First-principles data

Calculations on CsBaLa<sub>32</sub>As<sub>30</sub> (space group P422) with r2SCAN yield a cell volume per atom of 27.2 Å3/atom.

Calculations on Sr<sub>2</sub>NCl (strontium nitride chloride) (space group R-3m) with r2SCAN yield a K<sub>0</sub> of 53 GPa.

Calculations on the (110) surface of MgPt2Al (space group Fm-3m) with r2SCAN yield an electron work function of 4.48 eV.

With HSE06, we obtain for Sr<sub>12</sub>Ca<sub>4</sub>BiAs<sub>3</sub>Te<sub>10</sub> (space group Pm) a bandgap calculated with spin–orbit coupling (SOC) of 1.53 eV.

With r2SCAN, we obtain for monoclinic double perovskite Sr<sub>2</sub>SmNbO<sub>6</sub> a K<sub>0</sub> of 143 GPa.

With r2SCAN, we obtain for SrCa5Cd2O8 (space group Cmmm) a K<sub>0</sub> of 119 GPa.

With r2SCAN+U+rVV10, we obtain for Li4Cr5F30 (space group P-1) a crystal density of 3.23 g/cm³ and an energy above the convex hull of competing phases of 4 meV/atom.

With r2SCAN+D4, we obtain for Ge2Si5H2 (space group Cm) a crystal density of 2.51 g/cm³ and an energy above the convex hull of competing phases of 37 meV/atom.